DFT results

formula, space group, method, "abs. cross section per particle volume (small sphere in water, 400–700 nm) [μm²/μm³]", "abs. cross section per particle volume (small sphere in water, 700–1350 nm) [μm²/μm³]"
monoclinic tantalum(IV) selenide (TaSe2), "C2/m, no. 12", r2SCAN+rVV10, 21, 5.6
tetragonal TiTaGe2Sb2, "P4mm, no. 99", r2SCAN meta-GGA, 6.8, 3.5
cubic Rb2RhCl6, "Fm-3m, no. 225", r2SCAN+rVV10, 2.0, 1.9
HgMo6S8, R-3, r2SCAN meta-GGA, 10, 3.4
trigonal WMo2Te2S4, "P3m1, no. 156", r2SCAN+rVV10, 5.7, 1.3
monoclinic Nb5Se2S2, "C2/m, no. 12", r2SCAN meta-GGA, 15, 5.6
hexagonal Hf5Nb, "P-62m, no. 189", r2SCAN meta-GGA, 12, 3.9
tetragonal WMo2Cr, "P4mm, no. 99", r2SCAN meta-GGA, 9.0, 4.0